{"compound": "TiN(001)/KCl(001) interface", "method": "r2SCAN+rVV10 with HSE06 band edges", "Schottky barrier to the conduction band [eV]": 1.77}
{"compound": "La substituting for Co at the sevenfold-coordinated CoSi₂(001)/Si(001) interface", "system": "1.69×10¹⁴ per cm²", "method": "r²SCAN", "remark": "another sort of site lies lower; an idealized interface; this method failed its lab check", "Schottky barrier height for electrons [eV]": 0.07, "p-type SBH [eV]": 0.70}
{"compound": "YIr₂/CdTe(110) interface", "method": "r2SCAN with HSE06 band edges", "remark": "this method failed its lab check", "Schottky barrier to the conduction band [eV]": -0.01, "Schottky barrier to the valence band [eV]": 1.25}
{"compound": "Ti₂N/3C-SiC(100) interface", "method": "r2SCAN with HSE06 band edges", "remark": "this method failed its lab check", "Schottky barrier to the conduction band [eV]": 0.41, "Schottky barrier to the valence band [eV]": 1.81}
{"compound": "P6/mmm ThNi₂(0001)/P2₁/m V₂O₅(001) Schottky contact", "method": "r2SCAN+rVV10 with HSE06 band edges", "remark": "this method failed a lab check: a barrier's change between two metals on one substrate", "Schottky barrier to the conduction band [eV]": 0.10, "Schottky barrier to the valence band [eV]": 2.73}
{"compound": "P6₃/mmc TaS₂(0001)/P4/ncc Sr₃SiO₅(101) Schottky contact", "method": "r2SCAN+rVV10 with HSE06 band edges", "remark": "this method failed a lab check: a barrier's change between two metals on one substrate", "Schottky barrier to the conduction band [eV]": 3.92, "Schottky barrier to the valence band [eV]": 1.70}
{"compound": "CaAg on 6H-SiC(0001)", "method": "r2SCAN with HSE06 band edges", "remark": "this method failed its lab check", "Schottky barrier to the conduction band [eV]": 1.07, "Schottky barrier to the valence band [eV]": 1.84}
{"compound": "interface between a-La₀.₇Ta₀.₃O₁.₈ and Ge", "method": "r2SCAN with hybrid band edges", "remark": "a learned potential made the glass; this method failed its lab check", "conduction band offset (CBO, La₀.₇Ta₀.₃O₁.₈ relative to Ge) [eV]": 2.734, "valence band offset (VBO, hole barrier) [eV]": 2.319}
{"compound": "YCu₂/diamond(110) interface", "method": "r2SCAN with HSE06 band edges", "remark": "this method failed its lab check", "Schottky barrier to the conduction band [eV]": 4.08, "Schottky barrier to the valence band [eV]": 1.22}
{"compound": "P-3m1 Ta₂C(0001)/R-3m KPrS₂(0001) Schottky contact", "method": "r2SCAN+rVV10 with HSE06 band edges", "remark": "this method failed a lab check: a barrier's change between two metals on one substrate; 4f levels left out", "Schottky barrier to the conduction band [eV]": 2.78, "Schottky barrier to the valence band [eV]": 0.30}
{"compound": "CaAu₅/InAlAs₂(001) interface", "method": "r2SCAN with HSE06 band edges", "remark": "this method failed its lab check", "Schottky barrier to the conduction band [eV]": 0.54, "Schottky barrier to the valence band [eV]": 0.82}
{"compound": "PdIn/InGaAs₂(110) interface", "method": "r2SCAN with HSE06 band edges", "remark": "this method failed a lab check: a barrier's change between two contacts on one III–V crystal; this method failed a lab check: a barrier's change between two nitrides or other such compounds on Si or Ge", "Schottky barrier to the conduction band [eV]": 0.05, "Schottky barrier to the valence band [eV]": 0.47}